rhombohedral Al1 As2 B1 (#160) (-2% uniaxial strain along [1-100]) was studied in r2SCAN, where its mean transverse strain equals 0.375 %.

Within r2SCAN, tetragonal As1 B3 N2 (#119) (-3.6% uniaxial strain along [001]) is found to have a mean transverse strain of 0.820 %.

Within r2SCAN, trigonal YScAlN$_{3}$ (yttrium scandium aluminum nitride) (#156) (-1.6% uniaxial strain along [1-100]) is found to have a mean transverse strain of 0.440 %.

rhombohedral TaW$_{2}$B$_{6}$ (tantalum tungsten boride) (#166) (-0.5% uniaxial strain along [11-20]) was studied in r2SCAN, where its mean transverse strain equals 0.152 %.

Within rVV10, trigonal S2 Sn1 Te2 Zr1 (#156) (-0.75% uniaxial strain along [11-20]) is found to have a mean transverse strain of 0.276 %.

Within r2SCAN, tetragonal intermetallic TiTa$_{2}$Nb$_{3}$ (#123) (+3% uniaxial strain along [110]) is found to have a mean transverse strain of -1.167 %.

Within r2SCAN, tetragonal intermetallic SrMgAg$_{5}$ (#119) (+1.5% uniaxial strain along [001]) is found to have a mean transverse strain of -0.395 %.

SrCu2O2 (I41/amd) (+2% uniaxial strain along [001]) was studied in r2SCAN, where its mean transverse strain equals -0.944 %.

tetragonal As4 Be1 Cd1 Ge2 (#82) (-1% uniaxial strain along [001]) was studied in HSE06, where its mean transverse strain equals 0.317 %.

Within rVV10, trigonal S3 Se5 Sn3 Ti1 (#156) (+1.6% uniaxial strain along [1-100]) is found to have a mean transverse strain of -0.419 %.

delafossite AgInO2 (R-3m) (-2.4% uniaxial strain along [1-100]) was studied in HSE06, where its mean transverse strain equals 0.625 %.

Within r2SCAN, hexagonal TiIrGe (titanium iridium germanide) (#187) (+0.75% uniaxial strain along [0001]) is found to have a mean transverse strain of -0.098 %.

Al7As2Sb5 (R3m) (+1% uniaxial strain along [11-20]) was studied in HSE06, where its mean transverse strain equals -0.240 %.

Within r²SCAN+D3(BJ), trigonal ordered TiS$_{1.25}$Te$_{0.75}$ (#156) (+1.2% uniaxial strain along [11-20]) is found to have a mean transverse strain of -0.293 %.

Within HSE06, rhombohedral Ba1 F6 Si1 (#166) (+1% uniaxial strain along [0001]) is found to have a mean transverse strain of -0.221 %.

Within r²SCAN+D3(BJ), rhombohedral ordered In$_{0.75}$Ga$_{0.25}$Se (#160) (+1.6% uniaxial strain along [11-20]) is found to have a mean transverse strain of -0.447 %.

rhombohedral Cd1 Mg3 S3 Te1 (#160) (+0.5% uniaxial strain along [11-20]) was studied in r2SCAN, where its mean transverse strain equals -0.170 %.

Within r2SCAN, monoclinic AlNbO$_{4}$ (#12) (+3% uniaxial strain along [010]) is found to have a mean transverse strain of -0.732 %.

Within r2SCAN, WPt5 (P-62m) (+3% uniaxial strain along [1-100]) is found to have a mean transverse strain of -1.031 %.

Within r2SCAN, rhombohedral Ge2 Ni1 Pt1 Si2 (#166) (+2.4% uniaxial strain along [0001]) is found to have a mean transverse strain of -0.988 %.

Within r2SCAN, 9R-BaRuO$_{3}$ (+1.6% uniaxial strain along [0001]) is found to have a mean transverse strain of -0.423 %.

Within HSE06, tetragonal NaAg$_{4}$Cl$_{5}$ (sodium silver chloride) (#139) (+0.75% uniaxial strain along [001]) is found to have a mean transverse strain of -0.275 %.

Within r2SCAN, AlInO2 (I4mm) (+1% uniaxial strain along [110]) is found to have a mean transverse strain of -0.159 %.

Within r2SCAN, tetragonal Fe1 Ge1 K2 Te4 (#121) (-1% uniaxial strain along [001]) is found to have a mean transverse strain of 0.189 %.